crystal & symmetry & theory & sizes of spin moments (with spin-orbit coupling, Os) [μB] \\
\hline
tetragonal AgOsCl6 & P42/m & r²SCAN & 1.49 \\